formula	symmetry	method	remark	result
film of MgTe(101̄0) on Ba₂TiO₄(001)	-	r2SCAN+rVV10 with HSE06 band edges	-	valence band offset of MgTe with respect to Ba₂TiO₄ 2.34 eV; conduction band offset of MgTe with respect to Ba₂TiO₄ -0.309 eV
P3121 GaPO4(0001) on P63/mmc WS2(0001)	-	r2SCAN+rVV10 with HSE06 band edges	-	valence band offset of GaPO₄ with respect to WS₂ -2.75 eV; conduction band offset of GaPO₄ with respect to WS₂ 2.46 eV
Fm-3m Pt(100) on F-43m GaSb(100)	-	r2SCAN+rVV10 with HSE06 band edges	this method failed a lab check: a barrier's change between two metals on one substrate	φBn 0.750 eV; φBp -0.135 eV
BiMgZnInO₆	R3	HSE06 with spin-orbit coupling where it matters, over all directions	-	electron band mass 0.28 m₀